Calculated properties

LAK on r2SCAN geometries predicts that an O atom (bonded to 3 Ga; 2.77 Å from the defect) at an O vacancy (charge +2; the missing O was bonded to 1 In and 2 Ga; nearest metals Ga at 2.1 Å, In at 2.2 Å, Ga at 2.4 Å, Zn at 3.0 Å and Ga at 3.0 Å) in amorphous phase of InGaZnO4 (270 K/ps quench) (remark: such values missed their lab check; a learned potential made the glass; includes a lasting rearrangement of the glass) has a quadrupole coupling C_Q of ¹⁷O of 6.28 MHz.
rev-vdW-DF2//r2SCAN+rVV10 predicts that the reaction Hf(C2H5)3* + F* + C2H6(g) → Hf(C2H5)4* + HF(g) at a top Hf atom (originally bonded to 5 F and 1 O) on amorphous HfO2 film surface carrying 6.7 fluorine atoms per nm² (1.19 nm² cell) (remark: not checked against measurements; a state may be metastable; one patch of a glass that a learned potential made; the surface is metastable, as it has a lower form) has a reaction energy of the ligand's uptake of 3.30 eV.
ωB97X-D3(BJ) gives gaseous MgF(OH)⁺ (doublet, cation of: fluoro(hydroxo)magnesium) a Hirshfeld charge on the Mg atom of 1.09 e, a Hirshfeld charge on the F atom of -0.39 e, a Hirshfeld charge on the hydroxo ligand of 0.30 e, a Hirshfeld spin population on the Mg atom of 0.03, a Hirshfeld spin population on the F atom of 0.00 and a Hirshfeld spin population on the hydroxo ligand of 0.97.
PBE0-D3(BJ) gives the gas-phase reaction Ge(OEt)2 → Ge(OH)(OEt) + C2H4 (remark: not checked against measurements) a reaction enthalpy at 298 K of 67.1 kJ/mol and a reaction entropy at 298 K and 1 bar of 160 J/(mol K).
scalar-relativistic r2SCAN predicts that an isolated pair of neutral H and Mo atoms (lowest electronic state found, head-on collision, by centre-of-mass energy) (remark: not checked against measurements) has a distance of closest approach (at 1 eV) of 1.197 Å, a distance of closest approach (at 3 eV) of 1.110 Å, a distance of closest approach (at 10 eV) of 0.940 Å, a distance of closest approach (at 30 eV) of 0.739 Å, a distance of closest approach (at 100 eV) of 0.519 Å and a distance of closest approach (at 300 eV) of 0.3383 Å.
scalar-relativistic r2SCAN predicts that a pair of neutral P and Se atoms in vacuum (lowest electronic state found, spin-unrestricted) has a net number of unpaired spins (0.2 Å apart) of 1, a net number of unpaired spins (0.25 Å apart) of 5, a net number of unpaired spins (0.3 Å apart) of 1, a net number of unpaired spins (0.35 Å apart) of 3, a net number of unpaired spins (0.4 Å apart) of 3 and a net number of unpaired spins (0.45 Å apart) of 3.
harmonic transition-state theory on r2SCAN+rVV10//rev-vdW-DF2 predicts that the reaction Ti(NH2)Cl* → Ti(NH2)* + Cl* on N/Ti-terminated TiN(100) (remark: the same calculation in rev-vdW-DF2 missed its lab check on barriers) has a log10 of the forward rate constant in s⁻¹ (200 °C) of -5.5, a log10 of the forward rate constant in s⁻¹ (300 °C) of -2.3, a log10 of the forward rate constant in s⁻¹ (400 °C) of -0.1 and a log10 of the backward rate constant in s⁻¹ (300 °C, per site at unit coverages) of 10.5.
RPBE//rev-vdW-DF2 gives Al(CH3)3Cl adsorbed on the (110) facet of Al3Ti with Al as the terminating layer (remark: the same calculation in rev-vdW-DF2 missed its lab check) a formation energy (against Al(s), CH4(g), HCl(g) and H2(g)) of 0.96 eV.
HSE06 on r2SCAN geometries gives a Zn atom (neighbours O at 1.95, 1.95 and 1.98 Å; H at 1.68 Å; nearest metal Ga at 3.15 Å; 1.68 Å from the defect) at interstitial H (charge 0; as H on metal; nearest metals Zn at 1.7 Å, Zn at 1.8 Å, Zn at 3.0 Å, In at 3.6 Å and In at 3.7 Å) in amorphous In-Ga-Zn oxide (In:Ga:Zn = 3:1:2) (remark: a learned potential made the glass; the structure isn't a minimum in HSE06; this form is never the stable one in HSE06) a net s spin on the atom (in its PAW sphere) of 0.005 electrons, a net p spin on the atom (in its PAW sphere) of 0.023 electrons and a net d spin on the atom (in its PAW sphere) of 0.034 electrons.
ωB97M-V//r2SCAN+rVV10 gives AlCl3 adsorbed on hydroxylated MgO(111), with 13.1 bridging OH per nm² (coverage 1.09 per nm², intact) (remark: not checked against measurements) an adsorption energy (against half a free Al2Cl6 molecule) of -2.26 eV.
LC-ωPBE-D3(BJ)/SMD//B3LYP-D4 gives the breaking of the Si-O bond in a cluster model of SiO2, Si(OSiH3)F2-OSiH3, on reaction with H2SO4 in the aqueous phase (3 further explicit waters, etchant at 1 mol/L, its parts already together, associative path) (remark: this method missed its lab check) a Gibbs energy of the reactant complex relative to the separated reactants (25 °C) of 35.5 kJ/mol, a Gibbs energy of the first transition state relative to the separated reactants (Si-O forms, 25 °C) of 59.5 kJ/mol, a Gibbs energy of the first intermediate relative to the separated reactants (adduct, 25 °C) of 54.7 kJ/mol, a Gibbs energy of the second intermediate relative to the separated reactants (adduct, 25 °C) of 70.7 kJ/mol and a Gibbs energy of the product complex relative to the separated reactants (25 °C) of 56.0 kJ/mol.
LAK on r2SCAN geometries predicts that an O atom (of a hydroxyl; neighbours In at 2.11 Å (which has 5 O), Zn at 2.12 Å (4 O), Zn at 2.42 Å (5 O); H at 0.985 Å; 0.99 Å from the defect) at interstitial H (charge -1; as a hydroxyl; nearest metals Zn at 2.3 Å, Ga at 2.5 Å, In at 2.5 Å, Zn at 2.7 Å and Ga at 2.8 Å) in amorphous indium gallium zinc oxide with an atomic ratio of In:Ga:Zn = 4:1:1 (remark: such values missed their lab check; a learned potential made the glass; it may ionize in a larger cell; metals trap two of the electrons, and in HSE06 such forms are almost never as stable as charge +1) has a quadrupole coupling C_Q of ¹⁷O of -5.46 MHz and a field-gradient asymmetry η of 0.70.
LAK on r2SCAN geometries predicts that an O atom (bonded to 2 In and 2 Zn; 2.93 Å from the defect) at an O vacancy (charge 0; the missing O was bonded to 3 In and 1 Zn; nearest metals Zn at 1.8 Å, In at 2.1 Å, In at 2.6 Å, In at 2.7 Å and Ga at 3.1 Å) in amorphous In-Ga-Zn oxide (In:Ga:Zn = 4:2:3) (remark: such values missed their lab check; a learned potential made the glass; the sign means little, as η is near 1) has a quadrupole coupling C_Q of ¹⁷O of -1.30 MHz.
HSE06-D3(BJ)//r2SCAN+rVV10 gives the etch step (*Si)GeHCl2 + H2O(g) → *SiH + GeHCl2(OH)(g) (H2O breaking the last Ge-Si back bond) on (111)-oriented silicon in which every top surface atom carries one H atom (1.15 nm² cell) (remark: r2SCAN+rVV10 missed its lab check on barriers) an activation barrier (from the adsorbed state) of 2.11 eV, a transition-state energy (relative to the separated reactants) of 1.87 eV and a reverse barrier (from the adsorbed products) of 1.64 eV.
rev-vdW-DF2 gives the reaction SiFCH3* → SiCH3* + F* on Si-terminated PtSi(011) (axes b < a < c) (remark: this method missed its lab check) an activation barrier from the adsorbed reactant of 0.42 eV.
RPBE on r2SCAN+rVV10 geometries gives one Co atom on suspended single-layer 1H-WSe2 with one O substituting for Se on the upper side (remark: the same calculation in r2SCAN+rVV10 missed its lab check) a binding energy (at its deepest site, against the free atom, positive if bound) of 1.19 eV, an energy relative to the free atom (at the transition state for passing through) of 0.56 eV, an energy relative to an adatom on the pristine sheet (at its deepest site) of 0.11 eV and an energy relative to an adatom on the pristine sheet (at the transition state for passing through) of 1.86 eV.